Computed values

Cs4Fe5Ge4Si3O24 (#2) | r2SCAN+U (remark: the magnetic order is undecided) | net magnetic moment μ: 0.15 μ_B/atom
Mn12BP23 (#1) | r2SCAN (remark: the magnetic order is undecided) | net magnetic moment μ: 0.08 μ_B/atom
PtZr8P4Se8 (#166) | r2SCAN | net magnetic moment μ: 0.00 μ_B/atom
Mo3AsTe3 (#176) | r2SCAN+rVV10 | net magnetic moment μ: 0.19 μ_B/atom